Calculated properties

We ran DFT (r2SCAN) on OI-hafnium oxide (-1% uniaxial strain parallel to [100]) and found that its first-shell Hf bond distance (max.) is 2.198 Å and its mean transverse strain ε$_{trans}$ is 0.229 %. When B2Al5P7 (space group R3m) (at 4 GPa) is calculated with optPBE-vdW, the theoretical min. direct gap is 1.327 eV. We ran DFT-LDA on GaPt (space group Pm-3m) and found that its electronic density of states near the Fermi level (within about 0.2 eV) is 0.434 states/eV per atom and its mean magnitude of the group velocity on the Fermi surface is 7.664 10⁵ m/s. We ran DFT (PBEsol) on Au$_{4}$CoCuNi$_{2}$ (space group P4mm) and found that its electronic density of states near the Fermi level (within about 0.2 eV) is 1.016 states/eV per atom, its spin polarization P close to the Fermi level is -46.65 %, its Voigt–Reuss–Hill shear modulus is 47.66 GPa, its Young's modulus E in the Hill approximation is 131.9 GPa, its C$_{11}$ is 229.8 GPa and its C$_{12}$ is 166.1 GPa. When SnV$_{2}$ (space group Cmcm) is calculated with DFT (r2SCAN), the electronic density of states near the Fermi level (within about 0.2 eV) is 0.710 states/eV per atom. We ran vdW-DF2 on RhPtAl2 (space group P4/mmm) and found that its elastic Debye temperature θ$_{D}$ is 331.1 K. When CoMn$_{3}$Ni$_{4}$ (space group P4/mmm) ((001) biaxial strain, ε = -3%) is calculated with r2SCAN+SOC, the electronic density of states near the Fermi level (within about 0.2 eV) is 0.995 states/eV per atom, the maximum local spin moment is 2.688 Bohr magnetons and the largest orbital moment magnitude on any atom is 0.068 Bohr magnetons. When Fe5Ge2 (space group Ibam) is calculated with DFT (PBEsol), the electronic density of states near the Fermi level (within about 0.4 eV) is 0.890 states/eV per atom, the spin polarization P close to the Fermi level is -12.57 % and the maximum local spin moment is 2.345 Bohr magnetons. When MoTa$_{6}$ (space group I4/mmm) (under an applied pressure of 1.5 GPa) is calculated with LDA (VWN), the electronic density of states near the Fermi level (within about 0.2 eV) is 1.198 states/eV per atom. When CaHMgP (space group R-3m) is calculated with PET-MAD-S 1.6 (machine-learned potential), the average volume per atom is 18.6 Å3/atom. When GePb$_{4}$S$_{5}$ (space group I4) ((001) biaxial strain, ε = -1.6%) is calculated with DFT (r2SCAN), the theoretical min. direct gap is 0.811 eV. When GeSSeSn (space group Pmm2) is calculated with r2SCAN+rVV10, the average volume per atom is 23.3 Å3/atom. When Al$_{5}$BP$_{6}$ (space group C2/m) is calculated with TM, the ΔH$_{f}$ is -0.12 eV atom⁻¹. When Ag$_{2}$Nb (space group P6/mmm) is calculated with DFT (r2SCAN), the average volume per atom is 17.1 Å3/atom. We ran DFT (r2SCAN) on Na₂BiFeO₄ (space group P2/m, no. 10) (on the lattice of Na2TlFeO4) and found that its mean NN distance is 2.176 Å and its avg. NN distance at the Bi site (6 neighbors) is 2.307 Å. We ran rev-vdW-DF2 on CdMg$_{2}$O$_{4}$Sn (space group Pmm2) and found that its strong optical absorption onset E$_{onset}$ at 10 μm⁻¹ is 1.614 eV, its R at 589 nm is 24.84 %, its n at 589 nm is 2.419, its imaginary refractive index (589 nm) is 1.088, its n at 193 nm is 1.691 and its imaginary refractive index (193 nm) is 1.034. We ran hybrid DFT (HSE06) on Os$_{2}$SnZr (space group Fm-3m) and found that its theoretical band gap is 1.12 eV. When SbSe (space group P-3m1) (keeping the SbTe lattice) is calculated with rev-vdW-DF2, the mean NN distance is 2.928 Å and the first-shell ⟨d⟩ at the Se site is 2.980 Å. When Al$_{5}$FeHf (space group P4/mmm) ((110) biaxial strain, ε = -3.6%) is calculated with DFT (r2SCAN), the average volume per atom is 15.1 Å3/atom. We ran DFT (r2SCAN) on CuAl (space group Pm-3m) and found that its electronic density of states near the Fermi level (within about 0.2 eV) is 0.288 states/eV per atom, its mean magnitude of the group velocity on the Fermi surface is 8.702 10⁵ m/s and its relative energy vs. the Cmcm polymorph is 14.36 meV/atom. We ran rev-vdW-DF2 on AlAsIn$_{3}$N$_{3}$ (space group Pm) and found that its electronic density of states near the Fermi level (within about 0.2 eV) is 0.104 states/eV per atom. We ran DFT (r2SCAN) on O$_{6}$ScTaZr (space group P4$_{2}$nm) (shear strain of +0.75% between the [001] and [110] directions) and found that its directionally averaged hole effective mass (harmonic mean) is 2.030 m_0, its total energy per atom referenced to zero strain is 0.208 meV/atom and its shearing stress (τ) is 0.739 GPa. When Ag$_{2}$SiSnTe$_{4}$ (space group Ama2) is calculated with DFT (r2SCAN) (remark: doubtful: it includes the strain energy of another functional's geometry), the energy per atom referenced to the Fmm2 atomic arrangement is 81.85 meV/atom. When C$_{4}$H$_{16}$Cl$_{6}$N$_{2}$Pt (space group Immm) (under an applied pressure of 8 GPa) is calculated with r2SCAN+D3(BJ) (remark: doubtful: the cell isn't fully relaxed), the directionally averaged hole effective mass (harmonic mean) is 3.123 m_0.